Simulation summary

Q: What does HSE06 + Boltzmann transport with a constant mean free path give for LuZnSn2 [P4/nmm] (r2SCAN structure) (remark: the same calculation in r2SCAN missed its lab check)?
A: The weak-field ordinary Hall coefficient at 295 K with the magnetic field along the a axis is 3.22 ×10⁻¹⁰ m³/C, the low-field ordinary RH (295 K, H ∥ c) is 2.14 ×10⁻¹⁰ m³/C and the ordinary RH at 295 K (low-field limit, directional average, negative if electron-like) is 2.86 ×10⁻¹⁰ m³/C.

Task: estimate the r2SCAN on r2SCAN+rVV10 geometries result for a surface Zr atom (bonded to 6 O, and to O of the adsorbate; 1.3 Å below the adsorbate-free surface's top heavy atom; one of 2 alike) beside reacted acetic acid (split into C2H3O2 (on Zr) and H (on O)) on clean m-ZrO2(-111) (coverage 0.75 × 10¹⁴ cm⁻²) (remark: other products may be lower).
Answer: Bader atomic charge q(Zr) in the electronic ground state 2.67 e, QTAIM charge of Zr in the presence of the core hole, including the hole's charge 2.71 e and spread of initial-state Zr 3d5/2 binding-energy shifts over like sites (maximum minus minimum) 0.05 eV

Task: estimate the r2SCAN+rVV10 result for polar Pca2₁ ZrO2 containing Ca on 3.12% of cation sites together with compensating O-site vacancies on 1.56% of O sites (epitaxially strained to the (111) plane of the polar phase at -2% biaxial strain, in its own lowest-energy orientation, single Zr31CaO63 SQS).
Answer: cell volume normalised by the number of cation sites 33.33 Å³ and (σxx + σyy)/2 with z along the plane normal, tensile positive -7.7 GPa

Task: estimate the PBE0-D3(BJ)/SMD//B3LYP-D4 result for Si(OSiH3)(OH)2–OSiH3 + H2O (aqueous Si–O cleavage assisted by H3PO4, SiO2 cluster model) (plus 3 explicit H2O, etchant conc. 1 M, proceeding associatively) (remark: this method missed its lab check; the change with temperature is unreliable).
Answer: log10 of the Eyring rate constant per bond (s⁻¹) at 80 °C and 1 M etchant -1.0 and log10 of the Eyring rate constant per bond (s⁻¹) at 160 °C and 1 M etchant -0.7

Q: What does r2SCAN ΔSCF give for an In atom (neighbours O at 2.11, 2.12, 2.16, 2.19, 2.23 and 2.34 Å; nearest metal Ga at 3.03 Å) in a-In–Ga–Zn–O with cation ratio In:Ga:Zn = 2:2:1 (defect-free, melt-quenched sample 7) (remark: not checked against measurements; a learned potential made the glass)?
A: The XPS chemical shift ΔEb of the In 3d level relative to its mean in the defect-free film is -0.18 eV.

Task: estimate the HSE06-D3(BJ)//r2SCAN+rVV10 result for the reaction PH3 → PH2* + H* (opening one of the surface's Si-Si bonds) on Si(100)-(2×1), with one H on each dimer atom (1.18 nm² cell) (remark: r2SCAN+rVV10 missed its lab check on barriers).
Answer: activation energy Ea referenced to the adsorbed state 1.47 eV and transition-state level, with the zero of energy at the separated reactants 1.16 eV

Task: estimate the ωB97M-V//ωB97X-D3(BJ) result for gaseous ScCl(SH) (name: chloro(sulfanyl)scandium) (remark: not checked against measurements).
Answer: adiabatic electron affinity (EA_a) 1.48 eV

Q: What does r2SCAN with semicore states give for an O atom (bonded to 2 Ga and 1 Zn at 1.81 to 1.91 Å) in amorphous InGaZnO4 cooled from the melt at 270 K/ps (defect-free, melt-quenched sample 3) (remark: such values missed their lab check; a learned potential made the glass)?
A: The ¹⁷O quadrupolar coupling constant C_Q is 4.80 MHz.

Task: estimate the r2SCAN+rVV10 result for the reaction N-H* + Hf(NMe2)4 → N-Hf(NMe2)3* + HNMe2 (Hf(NMe2)4 = tetrakis(dimethylamido)hafnium) at a full inhibitor layer of butanoic acid (bound by nPrCOOH + NH2* → C4H7O2* + NH3; 4.3 per nm²), less one molecule per cell, on non-crystalline Si3N4 with 4.3 surface NH2 and 4.3 surface NH per square nanometer (lateral cell area: 1.16 nm²) (remark: not checked against measurements; an unconfirmed saddle; its edge-sharing tetrahedra may be unusually reactive; one patch of a glass that a learned potential made; the slab has a lower form).
Answer: transition-state level, with the zero of energy at the separated reactants 1.13 eV, activation energy Ea referenced to the adsorbed state 1.91 eV and ΔETS = ETS(with inhibitor) − ETS(without inhibitor), best site on each surface 2.04 eV

Q: What does transition-state theory on ωB97M-V//PBE0-D3(BJ) give for the gas-phase reaction SiMe3(nBu) → SiHMe3 + C4H8 (C4H8: 1-butene) (remark: not checked against measurements)?
A: The log10 of the first-order rate coefficient at the high-pressure limit, in s⁻¹, at 200 °C is -26.3, the log10 of the first-order rate coefficient at the high-pressure limit, in s⁻¹, at 300 °C is -19.3 and the log10 of the first-order rate coefficient at the high-pressure limit, in s⁻¹, at 400 °C is -14.4.

Q: What does r2SCAN with HSE06 band edges give for interstitial As in HfO2 [Pca21] (remark: a lower state may be missing)?
A: The no-phonon line energy for hole trapping by the defect in charge state -1 is 3.28 eV, the relaxation energy for hole capture in charge state -1 is 1.35 eV and the photoluminescence linewidth at room temperature for recombination of a valence-band hole with the defect in charge state -1 is 0.68 eV.

Q: What does PBE0-D3(BJ)//ωB97X-D3(BJ) give for gas-phase negative ion formation via e⁻ + B(CF3)Cl2 → B(CF3)Cl + Cl⁻ (remark: not checked against measurements)?
A: The thermochemical threshold at 0 K is 1.65 eV.

Q: What does PBE0-D3(BJ)//ωB97X-D3(BJ) give for the gas-phase dissociative ionization e⁻ + BMe2I → BMe2⁺ + I + 2 e⁻ (remark: not checked against measurements)?
A: The thermochemical threshold at 0 K is 9.76 eV.

Task: estimate the DFT-HSE06 result for O interstitial in amorphous Ga2O3 (where at net charge 0 the defect is a peroxide dumbbell, its two O ends bound to Ga at 1.93/2.05 Å and 1.85/2.02 Å respectively) (remark: a learned potential made the glass; not checked against measurements, and a related check on crystals missed; a single hole may be bound too weakly; one site in one model).
Answer: effective two-electron correlation energy (U_eff) -0.75 eV

Task: estimate the optB88-vdW//r2SCAN+rVV10 result for the reaction [C7H18NSi]* + Hf(NMe2)4 → NMe2* + [C7H18NSi]Hf(NMe2)3* (Hf(NMe2)4 = tetrakis(dimethylamido)hafnium) at a full inhibitor layer of (diethylamino)trimethylsilane (bound by SiMe3(NEt2) → SiC7H18N* + ½ H2; 2.0 per nm²) on clean tungsten (110) surface (lateral cell area: 1.48 nm²) (remark: not checked against measurements; an unconfirmed saddle; its electronic state is in doubt).
Answer: activation energy Ea referenced to the adsorbed state 2.40 eV

Task: estimate the r2SCAN+rVV10 result for the reaction Ru(C5H5)(CO)2* + H2 → RuH(C5H5)(CO)2* + H* (with that H on an atom that held the fragment, and then RuC7H6O2 leaves to the gas) on amorphous SiO2 with 4.1 OH per nm², carrying the product of O-H* + RuCpEt(CO)2 → O-Ru(C5H5)(CO)2* + C2H6 (lateral cell area: 1.45 nm²) (remark: one patch of a glass that a learned potential made; the precursor's own reaction is doubtful; the slab has a lower form).
Answer: H–O separation at the saddle point for the bond that forms 2.11 Å, Ru–H separation at the saddle point for the bond that forms 2.37 Å, transition-state distance of the cleaved H-H bond 0.76 Å, lower bound on the imaginary frequency of the transition state 315 cm^-1 and ZPE(TS) − ZPE(separated reactants) 0.08 eV

Q: What does r2SCAN+rVV10//rev-vdW-DF2 give for (CH3)3CN/Mo(321) (simulation cell of 1.11 nm² in the surface plane) (remark: not checked against measurements; a forced packing, past saturation)?
A: The integral formation energy per adsorbate at 5.4 nm⁻² coverage, vs. CH4(g), NH3(g) and H2(g) is 2.43 eV.

Task: estimate the DFT-HSE06 result for hydrogen interstitial (H_i) in amorphous In-Zn oxide with In:Zn = 1:5 (mean across sites) (remark: a learned potential made the glass; not checked against measurements; leaves out levels buried in the valence band, so may be too shallow; some of its traps are shallow in r2SCAN, and may ionise in a larger cell).
Answer: filled Kohn-Sham defect level relative to the conduction band minimum (charge -1, as a hydroxyl beside two trapped electrons) -0.55 eV

Q: What does rev-vdW-DF2//r2SCAN+rVV10 give for the reaction SiH2Cl2(g) + H* → SiH2Cl* + HCl(g) (exchange with a surface group; the two bonds swap partners) at a surface Si atom at a step's edge on step-and-terrace 4H-SiC(000-1) surface, H-covered, with a step height of one bilayer (2.62 nm² slab cell) (remark: not checked against measurements)?
A: The precursor-state adsorption energy before reaction (negative = bound) is -0.36 eV, the energy of reaction between isolated reactants and isolated products is 0.82 eV, the E(adsorbed products) − E(separated reactants), before desorption is 0.59 eV and the ΔE_des of the gaseous product is 0.23 eV.

Task: estimate the DFT-r2SCAN result for Cu [Fm-3m] (compressive loading in the [100] direction, uniaxial stress state).
Answer: compressive load per unit instantaneous area at 8% axial shortening 3.68 GPa, compressive load per unit instantaneous area at 8.3% axial shortening 3.69 GPa, compressive load per unit instantaneous area at 8.6% axial shortening 3.70 GPa, compressive load per unit instantaneous area at 10% axial shortening 3.60 GPa and compressive load per unit instantaneous area at 12% axial shortening 3.13 GPa

Task: estimate the PBE0-D3(BJ)/SMD//B3LYP-D4 with 12 explicit outer waters result for the deprotonation of [MoO2(C2HO4)2(H2O)2] in water to give [MoO2(C2H2O4)(C2O4)(OH)]⁻, H2O and H⁺ (ligand, in any protonation state: oxalate) (remark: the same calculation in ωB97M-V/SMD missed its lab check; the method's mean absolute error on like measurements is 2.2 log units; a species often fell apart among outer waters).
Answer: acid ionization constant (pK_a) at 25 °C -8.4

Q: What does ωB97M-V/SMD//B3LYP-D4 with no outer waters give for the aqueous conversion of [Cd(NH2OH)2(H2O)5]²⁺ (distorted pentagonal bipyramidal, singlet, ligand bound by 1 O on N and 1 amine N, protonated at O on N and amine N) to [Cd(NH2OH)2(H2O)4]²⁺ (octahedral, singlet, ligand bound by 2 amine N, protonated at O on N ×2) (balanced by liquid water; ligand, in any protonation state: hydroxylamine) (remark: not checked against measurements)?
A: The standard free energy change ΔG° at 25 °C is -8.4 kJ mol⁻¹.

Q: What does PBEsol + Boltzmann transport with a constant relaxation time give for Heusler MgNi2In [Fm-3m] (geometry optimized at the r²SCAN level) (remark: the same calculation in r2SCAN missed its lab check on Hall coefficients for a constant mean free path; the mean Hall coefficient's sign depends on the scattering that is assumed)?
A: The weak-field ordinary Hall coefficient at 295 K is -0.135 ×10⁻¹⁰ m³/C.

Q: What does RPBE//rev-vdW-DF2 give for the reaction PO* → O* + P* on Ir(211) (remark: not checked against measurements)?
A: The ΔE_rxn (species adsorbed separately) is -0.31 eV.

Task: estimate the rev-vdW-DF2 result for the SiH3CH2CHCH2* → CH2CHCH2* + SiH3* reaction on silicon-terminated MnP-type RhSi(011) (axes b < a < c) (remark: this method missed its lab check; it probably has a faster way to split).
Answer: ETS − EIS, with the adsorbed reactant as initial state 1.60 eV and energy of the activated complex relative to the reactant in the gas phase 0.57 eV

Q: What does a collision-limit estimate on ωB97M-V//PBE0-D3(BJ) give for the gas-phase reaction Co(acac)(cod) → Co(cod) + acac (acac: acetylacetonato, cod: 1,5-cyclooctadiene) (remark: not checked against measurements; a ground state's spin is unsure; spin-contaminated)?
A: The log₁₀ of the upper-bound high-pressure-limit rate coefficient in s⁻¹ at 200 °C is -27.3, the log₁₀ of the upper-bound high-pressure-limit rate coefficient in s⁻¹ at 300 °C is -19.0 and the log₁₀ of the upper-bound high-pressure-limit rate coefficient in s⁻¹ at 400 °C is -13.2.

Task: estimate the PBEsol (partly with r2SCAN force constants) + T-matrix and Boltzmann transport result for C(In) in InP (charge state 0, 1 unpaired spin, C displaced from the lattice site, defect density 1e20 cm⁻³) (remark: the same calculation in r2SCAN missed its lab check; leaves out scattering by the defect's spin or reorientation).
Answer: mean phonon scattering rate at 0.5 THz due solely to defect-induced IFC changes 0.068 ns⁻¹, mean phonon scattering rate at 1 THz due solely to defect-induced IFC changes 2.3 ns⁻¹, mean phonon scattering rate at 1.5 THz due solely to defect-induced IFC changes 34 ns⁻¹, mean phonon scattering rate at 2 THz due solely to defect-induced IFC changes 74 ns⁻¹ and mean phonon scattering rate at 3 THz due solely to defect-induced IFC changes 180 ns⁻¹

Task: estimate the a collision-limit estimate on CCSD(T)//PBE0-D3(BJ) with Lindemann falloff result for the gas-phase reaction CH3CH(CH3)CH3 → CH3CHCH3 + CH3 (remark: not checked against measurements).
Answer: log₁₀ kub (s⁻¹), upper bound at T = 300 °C and p(N2) = 100 Pa -13.5

Task: estimate the ωB97X-D3(BJ) result for the reactant complex of the gas-phase reaction WCl5 + Si(OH)(OSiH3)3 → W(OSi(OSiH3)3)Cl4 + HCl (doublet; second reactant: a molecular model of a lone silanol; surface modeled: silica).
Answer: H-Cl bond distance (bond that forms during the reaction) 2.71 Å and Mayer bond order of the H–Cl bond formed in the reaction 0.02

Task: estimate the harmonic transition-state theory on RPBE//rev-vdW-DF2 result for Mo(HF)(NH)* → Mo(NH)* + HF* on the Mo/N-terminated β-Mo2N(001) surface (remark: the program warned about an electronic state).
Answer: log₁₀(k_−1/s⁻¹), reverse step, per site with θ = 1 for each reacting adsorbate, T = 300 °C 11.5

Task: estimate the ωB97M-V//ωB97X-D3(BJ) result for the gas-phase protolysis Ir(Me-amd)(CO)2 + N2H4 → Ir(NH2NH)(CO)2 + HMe-amd (HMe-amd: N,N'-dimethylacetamidine, Me-amd: N,N'-dimethylacetamidinate) (remark: this method missed its lab check on transition metals' reaction enthalpies).
Answer: 298 K reaction enthalpy 56.9 kJ mol⁻¹, Gibbs free energy of reaction at 100 °C and 1 bar 52.7 kJ mol⁻¹, Gibbs free energy of reaction at 200 °C and 1 bar 50.1 kJ mol⁻¹, Gibbs free energy of reaction at 300 °C and 1 bar 47.1 kJ mol⁻¹ and Gibbs free energy of reaction at 400 °C and 1 bar 43.9 kJ mol⁻¹

Q: What does HSE06 (relaxed in HSE06) give for oxygen interstitial (O_i) in amorphous In-Ga oxide with In:Ga = 1:5 (where, in charge state 0, a peroxide bond joins an O lying 1.88 Å from Ga and 2.13 Å from In to an O lying 1.96 and 1.98 Å from two Ga atoms) (remark: a learned potential made the glass; not checked against measurements, and a related check on crystals missed; the RPA puts such levels lower in energy; one site in one model)?
A: The (0/2-) thermodynamic transition level below the conduction band edge is 1.32 eV.